Calculated properties

We ran r2SCAN+rVV10 on a shorted capacitor of polar (Pca21) HfO2 (001) between Pt(110) electrodes (8 cation planes thick, fcc Pt strained to fit the film, abrupt single-domain model, polarization counted from cubic fluorite, polarized from bottom to top, with one O moved from the film's outermost layer into the electrode at the top interface, one per 79 Å², neutral cell, planes counted from the interface that the polarization points away from) (remark: not checked against measurements; the electrode is strained by up to 6.2%; an electrode reconstructed; the defect may be spread over several sites) and found that its layer-projected DOS at the Fermi energy, cation layer 7 is 0.0036 per eV per cation and its layer-projected DOS at the Fermi energy, cation layer 8 is 0.056 per eV per cation.
We ran r2SCAN+rVV10 on a wurtzite Ga0.67Sc0.33N(0001) film sandwiched between two Ir(111) electrodes under short-circuit boundary conditions (8 cation planes thick, ordered alloy with zigzag chains of the rarer cation, fcc Ir strained to fit the film, abrupt single-domain model, planes counted from the interface that the polarization points away from) (remark: not checked against measurements) and found that its layer-projected DOS at the Fermi energy, cation layer 7 is 0.017 per eV per cation and its layer-projected DOS at the Fermi energy, cation layer 8 is 0.058 per eV per cation.